Computed values

| crystal | space group | functional | remark | result |
|---|---|---|---|---|
| cubic BaSnO3 (100)/cubic BaZrO3 (100) interface | - | r²SCAN+rVV10 with HSE06 band edges | - | valence offset (film less substrate) -0.253 eV; conduction offset (film less substrate) -2.35 eV |
| tetragonal MgF2 (100) covered by rhombohedral Tl2O (0001) | - | r²SCAN+rVV10 | - | work of separation 0.224 J/m²; shortest distance across 3.22 Å; interface dipole -0.294 eV |
| trigonal InSiTe3 (0001) covered by InSe (0001) (P63/mmc) | - | r²SCAN+rVV10 | - | work of separation 0.266 J/m²; shortest distance across 3.95 Å; interface dipole 0.0850 eV |
| trigonal ZrSe2 (0001) covered by orthorhombic Zr2Se (010) | - | r²SCAN+rVV10 | - | shortest distance across 2.65 Å; interface dipole -1.60 eV |
| Fm-3m LaH2(111) on P63/mmc Mo2GaC(0001) | - | r²SCAN+rVV10 | - | work of separation 2.70 J/m²; shortest distance across 1.84 Å; contact potential -2.20 eV |
| R-3m BaTiF6(01-12) on Pca21 HfO2(110), fit 2 | - | r²SCAN+rVV10 | - | work of separation 1.73 J/m²; shortest distance across 1.84 Å; interface dipole 0.871 eV |
| interface between HfMo and a-ZrO2 | - | r2SCAN | a learned potential made the glass | work function of the parted electrode 3.65 eV; unrelaxed work of separation 3.78 J/m² |
| cubic GaSb (111)A/hexagonal CaAgAs (10-10) interface | - | r²SCAN+rVV10 with HSE06 band edges | - | valence offset (film less substrate) -0.231 eV |
| F-43m ScNiSb(110) on Pm-3m BaZrO3(110) | - | r²SCAN+rVV10 with HSE06 band edges | - | valence offset (film less substrate) 3.80 eV; conduction offset (film less substrate) -0.519 eV |
| I23 Bi12SiO20(110) on I-42d CuBSe2(110) | - | r²SCAN+rVV10 | - | work of separation 0.543 J/m²; shortest distance across 1.27 Å; interface dipole -1.09 eV |
| tetragonal PdS (110) covered by cubic C (111) | - | r²SCAN+rVV10 | - | shortest distance across 1.82 Å |
| β-Al0.25Ga1.75O3/β-Al0.75In0.5Ga0.75O3 on β-Al0.75In0.5Ga0.75O3(010) | - | a dielectric-dependent hybrid + spin-orbit coupling | this method failed a lab check: barrier for holes | hole barrier from the first layer into the second 0.0540 eV |
| cubic Co2TaGa | Fm-3m, No. 225 | r2SCAN | - | formation energy -0.37 eV per atom |
| Cmc21 WP2(021) on Pbca PdS2(001) | - | r²SCAN+rVV10 | this method failed a lab check: work of separation | work of separation 0.451 J/m² |
| cubic CaF2 (111) covered by hexagonal TaB2 (0001), lattice match 3 | - | r²SCAN+rVV10 | this method failed a lab check: work of separation | work of separation 0.742 J/m² |
| Fd-3m PrMg2(111) on P63/mmc PtSn(10-10) | - | r²SCAN+rVV10 | - | work of separation 2.47 J/m²; shortest distance across 2.74 Å; contact potential -1.27 eV |